Simulation summary

Task: estimate the r²SCAN result for EuIr4In2Ge4 [I-42m].
Answer: bulk over shear modulus 1.81, longitudinal sound speed 4.76 km/s, transverse sound speed 2.69 km/s, mean sound speed 2.99 km/s, Debye temperature 333 K and minimum lattice thermal conductivity 0.79 W/(m K)

Q: What does r2SCAN+rVV10 give for Y5Sb3S [P63/mcm] (remark: metallic, and in good metals electrons carry most of the heat)?
A: The bulk over shear modulus is 1.59, the longitudinal sound speed is 4.85 km/s, the transverse sound speed is 2.84 km/s, the mean sound speed is 3.15 km/s, the Debye temperature is 320 K and the minimum lattice thermal conductivity is 0.68 W/(m K).